crystal, case, method, remark, result
amorphous SiO2 film surface with an areal OH density of 4.1/nm², "tetrakis(dimethylamido)zirconium adsorbed on a full inhibitor layer of acetic acid (bound by AcOH + OH* → C2H3O2* + H2O; 3.4 per nm²), cell footprint 1.45 nm²", transition-state theory on ωB97M-V//r2SCAN+rVV10, not checked against measurements; one patch of a glass that a learned potential made; the slab has a lower form; with estimated vibrations, Arrhenius activation energy of molecular desorption at 250 °C 1.07 eV; log10(k_des/s⁻¹) for molecular desorption at 150 °C 9.5; log10(k_des/s⁻¹) for molecular desorption at 250 °C 11.9
clean (100)-oriented TiN surface, "Mo(C6H6)2 adsorbed on a full inhibitor layer of butanethiol (bound by BuSH → C4H9S* + ½ H2; 5.6 per nm²), less one molecule per cell,, cell footprint 1.78 nm²", transition-state theory on optB88-vdW//r2SCAN+rVV10, not checked against measurements; a structure isn't fully relaxed; the reference layer relaxed to a lower form; with estimated vibrations, Arrhenius activation energy of molecular desorption at 250 °C 0.67 eV; log10(k_des/s⁻¹) for molecular desorption at 150 °C 8.5; log10(k_des/s⁻¹) for molecular desorption at 250 °C 10.0; log10(k_des/s⁻¹) for molecular desorption at 350 °C 11.0
amorphous Al2O3 film surface with an areal OH density of 7.2/nm², "MoOCl4 adsorbed, cell footprint 1.11 nm²", transition-state theory on HSE06-D3(BJ)//r2SCAN+rVV10, not checked against measurements; includes a surface proton's move; one patch of a glass that a learned potential made; the slab has a lower form, Arrhenius activation energy of molecular desorption at 250 °C 1.59 eV; log10(k_des/s⁻¹) for molecular desorption at 150 °C -1.3; log10(k_des/s⁻¹) for molecular desorption at 250 °C 2.4; log10(k_des/s⁻¹) for molecular desorption at 350 °C 4.8; log10(k_des/s⁻¹) for molecular desorption at 450 °C 6.6
bare Ru(0001) slab, "tris(dimethylamino)silane adsorbed on a full inhibitor layer of aniline (bound by aniline → C6H6N* + ½ H2; 1.9 per nm²), less one molecule per cell,, cell footprint 1.57 nm²", transition-state theory on r2SCAN+rVV10, not checked against measurements; with estimated vibrations, "Arrhenius activation energy of molecular desorption at 250 °C 1.37 eV; log10 of the pre-exponential for desorption of the adsorbed molecule without reaction, in s⁻¹, at 250 °C 21.0; log10(k_des/s⁻¹) for molecular desorption at 150 °C 4.7; log10(k_des/s⁻¹) for molecular desorption at 250 °C 7.8; log10(k_des/s⁻¹) for molecular desorption at 350 °C 9.9"
amorphous Si3N4 with 4.3 NH2 and 4.3 NH per nm², "p-toluidine adsorbed, 1.16 nm² cell", transition-state theory on rev-vdW-DF2//r2SCAN+rVV10, not checked against measurements; one patch of a glass that a learned potential made; the slab has a lower form, Arrhenius activation energy of molecular desorption at 250 °C 0.71 eV; log10(k_des/s⁻¹) for molecular desorption at 150 °C 9.5; log10(k_des/s⁻¹) for molecular desorption at 250 °C 11.1; log10(k_des/s⁻¹) for molecular desorption at 350 °C 12.2; log10(k_des/s⁻¹) for molecular desorption at 450 °C 13.0
bare Mo(110), "aniline adsorbed, 1.12 nm² cell", transition-state theory on r2SCAN+rVV10, -, "Arrhenius activation energy of molecular desorption at 250 °C 3.48 eV; log10 of the pre-exponential for desorption of the adsorbed molecule without reaction, in s⁻¹, at 250 °C 19.2; log10(k_des/s⁻¹) for molecular desorption at 150 °C -22.3; log10(k_des/s⁻¹) for molecular desorption at 250 °C -14.3; log10(k_des/s⁻¹) for molecular desorption at 350 °C -9.0; log10(k_des/s⁻¹) for molecular desorption at 450 °C -5.1"
bare Cu(111), "HfCl4 adsorbed on a full inhibitor layer of methanesulfonic acid (bound by MeSO3H → CH3SO3* + ½ H2; 5.4 per nm²), 1.48 nm² cell", transition-state theory on r2SCAN+rVV10, not checked against measurements; the reference layer relaxed to a lower form; with estimated vibrations, "Arrhenius activation energy of molecular desorption at 250 °C 0.95 eV; log10 of the pre-exponential for desorption of the adsorbed molecule without reaction, in s⁻¹, at 250 °C 16.0; log10(k_des/s⁻¹) for molecular desorption at 150 °C 4.6; log10(k_des/s⁻¹) for molecular desorption at 250 °C 6.8; log10(k_des/s⁻¹) for molecular desorption at 350 °C 8.3"
native copper oxide modeled as Cu2O(100) with 5.6 bridging OH nm⁻², "bis(ethylcyclopentadienyl)ruthenium adsorbed on a full inhibitor layer of ethanol (bound by EtOH + OH* → C2H5O* + H2O; 5.6 per nm²), less one molecule per cell,, cell footprint 1.43 nm²", transition-state theory on HSE06-D3(BJ)//r2SCAN+rVV10, not checked against measurements; with estimated vibrations, Arrhenius activation energy of molecular desorption at 250 °C 0.67 eV; log10(k_des/s⁻¹) for molecular desorption at 150 °C 10.3; log10(k_des/s⁻¹) for molecular desorption at 250 °C 11.8; log10(k_des/s⁻¹) for molecular desorption at 350 °C 12.8